Simulation summary

Q: What does HSE06 ΔSCF on r2SCAN+rVV10 geometries give for a surface O atom (bonded to H and 2 Al, and to Ir of the adsorbate; donating 2 H bonds to O; level with the adsorbate-free surface's top heavy atom; one of 2 alike) beside the adsorbed product of the step O-H* + Ir(acac)3 → O-Ir(acac)2* + Hacac on hydroxylated α-Al₂O₃(0001) (15.3 bridging OH/nm²) (coverage 0.73 per nm²) (remark: its lab check passed, but had no case like this; the product may have lower forms)?
A: The core-level O 1s binding energy (from the vacuum level of the adsorbate-free surface, calibrated to one measured line) is 536.45 eV and the core-level O 1s binding-energy shift (relative to the substrate's own line) is 2.29 eV.

Q: What does PBEsol ΔSCF on r2SCAN geometries give for an added O atom (bonded to 5 Ti at 2.06 to 2.25 Å; in the electrode's outer plane) at O on N's site (in the electrode's outer plane) in a stack of TiN(001)/a-Al₂O₃/TiN(001) MIM structure with 5.2 added oxygen atoms per nm² (remark: atoms' shifts narrowly missed their lab check; one small model of the interface; the stack has a lower, rebuilt form; the oxide's binding energies are probably too high)?
A: The core-level O 1s binding energy (from the Fermi level, calibrated to one measured line) is 530.67 eV.

Q: What does HSE06 ΔSCF on r2SCAN+rVV10 geometries give for an O atom (in C6H20HfN3O3Zr; bonded to H and Zr; accepting an H bond from O) of the adsorbed product of the step Zr-O-H* + Hf(NMe2)4 → Zr-O-Hf(NMe2)3* + HNMe2 (earlier: ZrCl4 binds at O-H and loses Cl as HCl, then H2O replaces the grafted group's Cl with OH, releasing HCl (three times)) on α-cristobalite SiO₂ (101) with silanol number αOH = 4.9 nm⁻² (single silanols) (coverage 0.61 per nm²) (remark: its lab check passed, but had no case like this; the product may have lower forms)?
A: The core-level O 1s binding energy (from the vacuum level of the adsorbate-free surface, calibrated to one measured line) is 537.81 eV and the core-level O 1s binding-energy shift (relative to the substrate's own line) is -0.14 eV.

Q: What does HSE06 ΔSCF on r2SCAN+rVV10 geometries give for a surface O atom (bonded to H and Hf, and to Ga of the adsorbate; donating an H bond to O; 1.3 Å below the adsorbate-free surface's top heavy atom) beside intact adsorbed GaMe3 on amorphous HfO₂ bearing 6.7 OH groups per square nanometer (coverage 0.84 per nm²) (remark: its lab check passed, but had no case like this; one small patch, and a learned potential made the glass)?
A: The core-level O 1s binding energy (from the vacuum level of the adsorbate-free surface, calibrated to one measured line) is 535.55 eV and the core-level O 1s binding-energy shift (relative to the substrate's own line) is 1.20 eV.

Task: estimate the RPBE ΔSCF on r2SCAN+rVV10 geometries result for an O atom (bonded to C, and to Ru of the surface) of intact adsorbed acetone on Ru(0001) with one hcp-bound O atom per four top-layer Ru atoms (2×2 periodicity) (coverage 0.99 per nm²).
Answer: core-level O 1s binding energy (from the Fermi level, calibrated to one measured line) 531.84 eV

Task: estimate the r2SCAN ΔSCF on r2SCAN+rVV10 geometries result for a surface O atom (bonded to Ga, Zn and In, and to Ti of the adsorbate; 1.7 Å below the adsorbate-free surface's top heavy atom) beside intact adsorbed TiCl4 on clean amorphous InGaZnO₄ surface (coverage 0.86 per nm²) (remark: its lab check passed, but had no case like this; one small patch, and a learned potential made the glass).
Answer: core-level O 1s binding energy (from the vacuum level of the adsorbate-free surface, calibrated to one measured line) 536.42 eV, core-level O 1s binding-energy shift (relative to the substrate's own line) 0.39 eV, initial-state part of the O 1s shift (relative to the substrate's own line) 0.59 eV and final-state (screening) part of the O 1s shift (relative to the substrate's own line) -0.20 eV

Q: What does r2SCAN ΔSCF on r2SCAN+rVV10 geometries give for a surface O atom (bonded to Si, and to Hf of the adsorbate; level with the adsorbate-free surface's top heavy atom; one of 2 alike) beside the adsorbed product of the step O-H* + O-HfCl3* → (O)2HfCl2* + HCl (earlier: HfCl4 binds at O-H and loses Cl as HCl) on OH/H-terminated Si(100)-(2×1) (one of each per dimer, all OH on the same side of the dimer row) (coverage 0.85 per nm²) (remark: its lab check passed, but had no case like this; the product may have lower forms)?
A: The core-level O 1s binding energy (from the vacuum level of the adsorbate-free surface, calibrated to one measured line) is 535.68 eV.

Task: estimate the PBEsol ΔSCF on r2SCAN+rVV10 geometries result for an O atom (in C2H3O2; bonded to C, and to Zr of the surface) of reacted acetic acid (split into C2H3O2 (on Zr) and H (on O)) on monoclinic ZrO₂(1̄11) hydroxylated to 4.5 bridged OH groups/nm² (coverage 0.75 per nm²) (remark: its lab check passed, but had no case like this; other products may be lower).
Answer: core-level O 1s binding energy (from the vacuum level of the adsorbate-free surface, calibrated to one measured line) 536.47 eV and core-level O 1s binding-energy shift (relative to the substrate's own line) 1.65 eV

Q: What does RPBE ΔSCF on r2SCAN+rVV10 geometries give for an O atom (bonded to H and C, and to Ti of the surface) of intact adsorbed acetylacetone (enol) on bare TiSi₂ (001) substrate (C54 phase) (coverage 0.64 per nm²) (remark: its lab check passed, but had no case like this; the thin slab distorts; the surface is metastable, as it has a lower form)?
A: The core-level O 1s binding energy (from the Fermi level, calibrated to one measured line) is 533.19 eV.

Q: What does RPBE ΔSCF on r2SCAN+rVV10 geometries give for an O atom (in CO; bonded to C) of reacted W(CO)6 (split into C5O5W (on Cu) and CO (on Cu)) on adsorbate-free Cu(111) (coverage 1.14 per nm²) (remark: its lab check passed, but had no case like this; other products may be lower)?
A: The core-level O 1s binding energy (from the Fermi level, calibrated to one measured line) is 531.33 eV.

Task: estimate the PBEsol ΔSCF on r2SCAN geometries result for an O atom (bonded to 3 Hf at 2.02 to 2.15 Å; 1.6 Å from the defect's centre; 3.1 Å into the amorphous HfO2 from the electrode's outer plane) at an O vacancy (2.2 Å into the amorphous HfO2 from the electrode's outer plane) in a stack of metal-insulator-metal structure with Ru(0001) electrodes and an amorphous HfO₂ dielectric (remark: atoms' shifts narrowly missed their lab check; one small model of the interface; the stack has a lower, rebuilt form; includes a wider rearrangement of the stack; the oxide's binding energies are probably too high).
Answer: core-level O 1s binding energy (from the Fermi level, calibrated to one measured line) 530.49 eV

Task: estimate the PBEsol ΔSCF on r2SCAN+rVV10 geometries result for an O atom (bonded to C; one of 2 alike) of gaseous dicarbonyl(cyclopentadienyl)cobalt (CoCp(CO)2) (isolated molecule).
Answer: core-level O 1s binding energy (from the vacuum level, calibrated to one measured line) 539.08 eV and core-level O 1s binding-energy shift (relative to O bonded to 2 H in gaseous H2O) -0.82 eV

Q: What does HSE06 ΔSCF on r2SCAN+rVV10 geometries give for a surface O atom (bonded to 2 H and Zn; donating 2 H bonds to O; 0.5 Å above the adsorbate-free surface's top heavy atom) beside reacted acetic acid (split into C2H3O2 (on Zn) and H (on O)) on (0001)-oriented wurtzite-phase ZnO, surface-hydroxylated to 5.6 bridging OH groups/nm² (coverage 0.92 per nm²) (remark: the slab has an unscreened polarization field; the slab's own field lowers the top's lines by roughly 0.2 eV against the substrate's; other products may be lower)?
A: The core-level O 1s binding energy (from the vacuum level of the adsorbate-free surface, calibrated to one measured line) is 536.30 eV and the core-level O 1s binding-energy shift (relative to the substrate's own line) is 3.19 eV.

Task: estimate the r2SCAN ΔSCF on r2SCAN+rVV10 geometries result for an O atom (in CH3O3S, which has no bond to the surface; bonded to S; accepting an H bond from O; one of 3 alike) of reacted MeSO3H (split into CH3O3S (with no bond to the surface) and H (on O)) on TiN(111) covered by 2/3 ML O + 1/3 ML OH, both on the N sites that continue the bulk lattice (coverage 1.08 per nm²) (remark: its lab check passed, but had no case like this; an idealized termination; other products may be lower; the hole is probably overscreened in this small cell).
Answer: core-level O 1s binding energy (from the Fermi level, calibrated to one measured line) 531.99 eV

Task: estimate the r2SCAN ΔSCF on r2SCAN+rVV10 geometries result for an O atom (bonded to C and Ir; one of 6 alike) of gaseous tris(acetylacetonato)iridium (Ir(acac)3) (isolated molecule) (remark: its lab check passed, but lacked some of these elements).
Answer: core-level O 1s binding energy (from the vacuum level, calibrated to one measured line) 536.95 eV, core-level O 1s binding-energy shift (relative to O bonded to 2 H in gaseous H2O) -2.95 eV, initial-state part of the O 1s shift (relative to O bonded to 2 H in gaseous H2O) 0.08 eV and final-state (screening) part of the O 1s shift (relative to O bonded to 2 H in gaseous H2O) -3.03 eV

Q: What does r2SCAN ΔSCF on r2SCAN+rVV10 geometries give for an O atom (bonded to H and C, and to Mo of the surface) of intact adsorbed EtCOOH on adsorbate-free Mo(110) (coverage 0.89 per nm²) (remark: its lab check passed, but had no case like this)?
A: The core-level O 1s binding energy (from the Fermi level, calibrated to one measured line) is 533.47 eV.

Q: What does PBEsol ΔSCF on r2SCAN+rVV10 geometries give for a surface O atom (bonded to S of the adsorbate; 1.5 Å above the adsorbate-free surface's top heavy atom) beside reacted SF4 (split into F2OS (with O from the slab, on Ir) and 2 × F (on Ir)) on Ir(111) surface with a 1/4 ML (2×2) oxygen overlayer in fcc hollow sites (coverage 0.98 per nm²) (remark: its lab check passed, but had no case like this; other products may be lower)?
A: The core-level O 1s binding energy (from the Fermi level, calibrated to one measured line) is 531.24 eV.

Task: estimate the PBEsol ΔSCF on r2SCAN+rVV10 geometries result for an O atom (bonded to C and Hf) of intact adsorbed Hf(OMe)4 on adsorbate-free W(110) (coverage 0.88 per nm²) (remark: its lab check passed, but had no case like this).
Answer: core-level O 1s binding energy (from the Fermi level, calibrated to one measured line) 531.57 eV

Q: What does r2SCAN ΔSCF on r2SCAN+rVV10 geometries give for an O atom (bonded to C and Ti) of intact adsorbed Ti(OMe)4 on clean NiAl(110) (coverage 1.08 per nm²) (remark: its lab check passed, but had no case like this)?
A: The core-level O 1s binding energy (from the Fermi level, calibrated to one measured line) is 531.27 eV.

Task: estimate the PBEsol ΔSCF on r2SCAN+rVV10 geometries result for an O atom (in C7H7O; bonded to C, and to Si of the surface) of reacted benzaldehyde (turned into C7H7O (with H from the slab, on Si)) on Si₀.₅Ge₀.₅(100)-(2×1):H with one H per dimer atom (coverage 0.82 per nm²) (remark: its lab check passed, but had no case like this; one random arrangement of the alloy; other products may be lower).
Answer: core-level O 1s binding energy (from the vacuum level of the adsorbate-free surface, calibrated to one measured line) 536.48 eV

Q: What does r2SCAN ΔSCF on r2SCAN+rVV10 geometries give for an O atom (bonded to C, and to Si of the surface; O-C 1.27 Å, O-surface Si 1.78 Å) of intact adsorbed W(CO)6 on clean NiSi(010) surface (indexed in Pnma with b as the shortest axis) (coverage 0.89 per nm²) (remark: its lab check passed, but had no case like this; the thin slab distorts; the surface is metastable, as it has a lower form; a bond of the surface opens)?
A: The core-level O 1s binding energy (from the Fermi level, calibrated to one measured line) is 532.41 eV.

Q: What does r2SCAN ΔSCF on r2SCAN+rVV10 geometries give for an O atom (in O2; bonded to O, and to Si of the surface) of reacted O3 (split into O (on Si) and O2 (on N and Si)) on pristine (0001) facet of β-phase Si₃N₄ (coverage 0.67 per nm²) (remark: its lab check passed, but had no case like this; the surface is metastable, as it has a lower form; other products may be lower; less sure, as electrons probably drifted into a level that the hole pulls down)?
A: The core-level O 1s binding energy (from the vacuum level of the adsorbate-free surface, calibrated to one measured line) is 536.37 eV.

Task: estimate the HSE06 ΔSCF result for the mean line of the regular O atoms inside the amorphous Al2O3 in a stack of all-amorphous Al₂O₃-on-In₃GaZn₂O₈ stack (remark: one small model of the interface; includes this model's interface dipole).
Answer: core-level O 1s binding energy (from the valence band maximum of amorphous In3GaZn2O8, calibrated to one measured line) 528.71 eV